{"formula": "CoSc3C4", "sg": "Immm", "xc": "r2SCAN", "rms Fermi velocity [10⁵ m/s]": 2.87, "ħω_p,a [eV]": 2.62, "ω_p,b [eV]": 2.64, "plasma frequency along the c axis [eV]": 1.29}
{"formula": "InAgLi2", "sg": "F-43m", "xc": "r2SCAN", "rms Fermi velocity [10⁵ m/s]": 11.18}
{"formula": "TaY3N4", "sg": "Cmmm", "xc": "r2SCAN", "rms Fermi velocity [10⁵ m/s]": 7.78, "ħω_p,a [eV]": 4.80, "ω_p,b [eV]": 5.38, "plasma frequency along the c axis [eV]": 5.09}
{"formula": "Zn3Sr2Ge", "sg": "Cm", "xc": "r2SCAN", "rms Fermi velocity [10⁵ m/s]": 4.78, "ħω_p,a [eV]": 2.72, "ω_p,b [eV]": 3.93, "plasma frequency along the c axis [eV]": 2.97}
{"formula": "NbRu", "sg": "P4/mmm", "xc": "r2SCAN", "rms Fermi velocity [10⁵ m/s]": 4.78, "ħω_p,a [eV]": 6.31, "ω_p,b [eV]": 6.31, "plasma frequency along the c axis [eV]": 7.10}
{"formula": "3R-Ta2CS2", "sg": "R-3m", "xc": "r2SCAN", "rms Fermi velocity [10⁵ m/s]": 6.21, "ħω_p,a [eV]": 4.98, "ω_p,b [eV]": 4.98, "plasma frequency along the c axis [eV]": 1.64, "average plasma frequency parallel to the layers calculated with r2SCAN [eV]": 4.98}
{"formula": "TlHg6Cs3", "sg": "R-3m", "xc": "r2SCAN", "rms Fermi velocity [10⁵ m/s]": 3.25, "ħω_p,a [eV]": 1.56, "ω_p,b [eV]": 1.56, "plasma frequency along the c axis [eV]": 3.16}
{"formula": "PtTa", "sg": "P4/mmm", "xc": "r2SCAN", "rms Fermi velocity [10⁵ m/s]": 7.31, "ħω_p,a [eV]": 6.74, "ω_p,b [eV]": 6.74, "plasma frequency along the c axis [eV]": 6.23}
{"formula": "Ni3Te4", "sg": "C2/m", "xc": "r2SCAN", "rms Fermi velocity [10⁵ m/s]": 4.92, "ħω_p,a [eV]": 3.77, "ω_p,b [eV]": 4.03, "plasma frequency along the c axis [eV]": 4.24}
{"formula": "AuMgSb", "sg": "F-43m", "xc": "r2SCAN", "rms Fermi velocity [10⁵ m/s]": 6.42, "ħω_p,a [eV]": 2.58, "ω_p,b [eV]": 2.58, "plasma frequency along the c axis [eV]": 2.58}
{"formula": "Re2Nb4N", "sg": "Fd-3m", "xc": "r2SCAN", "rms Fermi velocity [10⁵ m/s]": 1.98, "ħω_p,a [eV]": 2.59, "ω_p,b [eV]": 2.59, "plasma frequency along the c axis [eV]": 2.59}
{"formula": "YPt2Zn4", "sg": "I4/mmm", "xc": "r2SCAN", "rms Fermi velocity [10⁵ m/s]": 7.19, "ħω_p,a [eV]": 5.12, "ω_p,b [eV]": 5.12, "plasma frequency along the c axis [eV]": 4.19}
{"formula": "CrB-type CaSi", "sg": "Cmcm", "xc": "r2SCAN", "rms Fermi velocity [10⁵ m/s]": 4.33, "ħω_p,a [eV]": 2.70, "ω_p,b [eV]": 1.93, "plasma frequency along the c axis [eV]": 3.32}
{"formula": "Tc2MoTi", "sg": "Fm-3m", "xc": "r2SCAN", "rms Fermi velocity [10⁵ m/s]": 5.83, "ħω_p,a [eV]": 4.26, "ω_p,b [eV]": 4.26, "plasma frequency along the c axis [eV]": 4.26}
{"formula": "NiZrB4", "sg": "Cmmm", "xc": "r2SCAN", "rms Fermi velocity [10⁵ m/s]": 3.71}
{"formula": "VMo4Si3", "sg": "I4/mcm", "xc": "r2SCAN", "rms Fermi velocity [10⁵ m/s]": 3.01, "ħω_p,a [eV]": 2.97, "ω_p,b [eV]": 2.97, "plasma frequency along the c axis [eV]": 3.14}
{"formula": "OsGe2", "sg": "C2/m", "xc": "r2SCAN", "rms Fermi velocity [10⁵ m/s]": 2.00, "ħω_p,a [eV]": 0.74, "ω_p,b [eV]": 0.64, "plasma frequency along the c axis [eV]": 1.06}
{"formula": "Hf3As2", "sg": "Pnma", "xc": "r2SCAN", "rms Fermi velocity [10⁵ m/s]": 3.10, "ħω_p,a [eV]": 2.11, "ω_p,b [eV]": 1.92, "plasma frequency along the c axis [eV]": 2.59}
{"formula": "Ti2CAs", "sg": "P6_3/mmc", "xc": "r2SCAN", "rms Fermi velocity [10⁵ m/s]": 3.70, "ħω_p,a [eV]": 3.72, "ω_p,b [eV]": 3.72, "plasma frequency along the c axis [eV]": 4.95}
{"formula": "FeTaB", "sg": "P-62m", "xc": "r2SCAN", "rms Fermi velocity [10⁵ m/s]": 2.37, "ħω_p,a [eV]": 1.79, "ω_p,b [eV]": 1.79, "plasma frequency along the c axis [eV]": 3.14}
{"formula": "Ti5As3", "sg": "Pnma", "xc": "r2SCAN", "rms Fermi velocity [10⁵ m/s]": 1.49, "ħω_p,a [eV]": 1.63, "ω_p,b [eV]": 1.62, "plasma frequency along the c axis [eV]": 1.64}
{"formula": "Na3Sr3Zn", "sg": "Imm2", "xc": "r2SCAN", "rms Fermi velocity [10⁵ m/s]": 5.03, "ħω_p,a [eV]": 3.08, "ω_p,b [eV]": 3.85, "plasma frequency along the c axis [eV]": 3.39}
{"formula": "PtMg2Si", "sg": "P6_3/mmc", "xc": "r2SCAN", "rms Fermi velocity [10⁵ m/s]": 8.35, "ħω_p,a [eV]": 5.43, "ω_p,b [eV]": 5.43, "plasma frequency along the c axis [eV]": 2.55}
{"formula": "Ni6WV", "sg": "P4/mmm", "xc": "r2SCAN", "rms Fermi velocity [10⁵ m/s]": 3.75, "ħω_p,a [eV]": 4.60, "ω_p,b [eV]": 4.60, "plasma frequency along the c axis [eV]": 3.08}